gaseous Pt(OH)(Me-amd), name: (N,N'-dimethylacetamidinato)(hydroxo)platinum by ωB97M-V//ωB97X-D3(BJ) → N 2p share of the extra electron's orbital in the rearranged anion 55 %, Pt 5d share of the extra electron's orbital in the rearranged anion 31 %, H 1s share of the extra electron's orbital in the rearranged anion 6 %, O 2p share of the extra electron's orbital in the rearranged anion 6 %, root-mean-square radius of the extra electron's orbital in the rearranged anion 2.2 Å
gaseous Cu(OAc)2, name: bis(acetato)copper by binary-encounter-Bethe (BEB) theory on G0W0 levels//ωB97X-D3(BJ) (remark: not checked against measurements) → peak total electron-impact ionization cross section 18.2 Å², electron energy at the peak of the ionization cross section 97 eV